Within PBE, rhombohedral Cd3Mg2S4Se in R3m is found to have a calculated band gap of 1.02 eV.

Within SCAN, tetragonal CaPbSn2O6 in P4/mmm is found to have a calculated band gap of 2.28 eV.

Within HSE06, rhombohedral MgSnSSe in R3m is found to have a calculated band gap of 0.88 eV.

Within RPBE, rhombohedral YSc2Ga2N5 in R3m (with the lattice vectors of YSc2In2N5) is found to have a calculated band gap of 1.17 eV.